formula & space group & system & functional & remark & result \\
\hline
monoclinic HfO$_2$ & - & magnesium on the hafnium site, q = +1, 1 unpaired spin, defect density 1e20 cm⁻³, RTA at 300 K without phonon-carrier scattering & PBEsol (partly with r²SCAN force constants) + T-matrix and Boltzmann transport & the same calculation in r2SCAN missed its lab check on dopants that give free carriers; the defect's scattering is probably a little low; leaves out scattering by the defect's spin or reorientation; the host's anharmonic force constants fit less well than usual; rough, as a distortion around the defect is nearly unstable & ν at 50% cumulative κ$_L$ 2.4 THz; phonon MFP Λ at κ$_{cum}$/κ$_L$ = 50% 15 nm \\
wurtzite GaN & - & complex of manganese on the gallium site and a hydrogen interstitial defect, charge +1, spin 2, about Cs symmetry, nucleus: Ga with 4 N at 1.91 to 1.99 Å and 1 Mn at 2.72 Å, 2.72 Å from the atom with the most spin, mean of 2 alike & HSE06 hybrid DFT & the isotropic part lacks core polarization & ⁶⁹Ga A-tensor eigenvalue of least magnitude 6.37 MHz; middle principal value of A(⁶⁹Ga) by magnitude 7.31 MHz; principal value of A(⁶⁹Ga) with the greatest magnitude 9.76 MHz \\
gaseous Se(OH)(OMe) & - & name: hydroxo(methoxo)selenium & binary-encounter-Bethe (BEB) theory on G0W0 levels//ωB97X-D3(BJ) & not checked against measurements & total EI cross section (10 eV) 0.202 Å²; total EI cross section (12 eV) 0.664 Å²; total EI cross section (15 eV) 1.72 Å²; total EI cross section (20 eV) 3.93 Å²; total EI cross section (30 eV) 7.25 Å²; total EI cross section (50 eV) 10.1 Å² \\
polar orthorhombic (Pca21) HfO$_2$ with Gd on 6.25% of the cation sites and compensating vacancies on 1.56% of the O sites & - & Hf$_{30}$Gd$_2$O$_{63}$ SQS (one configuration), (111) film strained biaxially by -2%, collective polarization reversal, anions crossing the cation planes, Pbcm-mediated & r²SCAN+rVV10 & this method missed its lab check; real films switch at far lower fields & intrinsic coercive field from the maximum slope of the switching path, forward 16.7 MV/cm; intrinsic coercive field for backward switching, from the steepest slope of the energy path 16.3 MV/cm \\
CuAu-I ordered InGaAs$_2$ & P-4m2 & cadmium on the gallium site, In and Ga in alternate (001) planes (the real alloy is mostly random), charge -1, atom: As with 1 Ga at 2.42 Å, 2 In at 2.59 Å and 1 Cd at 2.62 Å, 2.6 Å from the defect & PBEsol ΔSCF on r²SCAN geometries & such values missed their lab check; one k-point can split like atoms by about 0.3 eV & binding-energy shift of the As 3d photoemission peak from its position in the defect-free material -0.48 eV \\
(0001) face of hexagonal-phase La$_2$O$_3$ after hydroxylation, with OH at an areal density of 10.0 nm⁻² & - & C atom (in C6H16N2Zr; bonded to 3 H and C; one of 2 alike) of the adsorbed product of the step O-H* + O-Zr(NEtMe)3* → (O)2Zr(NEtMe)2* + HNEtMe (earlier: Zr(NEtMe)4 binds at O-H and loses NEtMe as HNEtMe), adsorbed at an areal density of 0.83/nm² & r²SCAN ΔSCF on r²SCAN+rVV10 geometries & not checked against measurements; one of several forms of this termination; the surface is metastable, as it has a lower form; the product may have lower forms; a little less sure, as it converged slowly & ΔE$_B$(C 1s) versus C bonded to 3 H and C in Zr(NMeEt)4 vapour -1.53 eV; final-state (screening) part of the C 1s shift (relative to C bonded to 3 H and C in gaseous Zr(NEtMe)4) -0.86 eV \\
clean MgO(100) slab & - & ligand transfer O* + Hacnac → O-H* + acnac* (acnac = 4-iminopent-2-en-2-olate), which hands acnac to a top Mg atom (originally bonded to 5 O), A = 1.41 nm² per surface cell & transition-state theory on ωB97M-V//r²SCAN+rVV10 & not checked against measurements; the ligand ends on another atom & log10 of the surface reaction rate constant in s⁻¹ at 150 °C, from the adsorbed state 8.4; log10 of the surface reaction rate constant in s⁻¹ at 250 °C, from the adsorbed state 9.2; log10 of the surface reaction rate constant in s⁻¹ at 350 °C, from the adsorbed state 9.8 \\
gaseous Ti(CH2Ph)Cl3 & - & name: (benzyl)trichlorotitanium & binary-encounter-Bethe (BEB) theory on Hartree-Fock orbitals with an ωB97M-V threshold & not checked against measurements & maximum total EI cross section 26.2 Å²; electron energy at the peak of the ionisation cross section 74 eV \\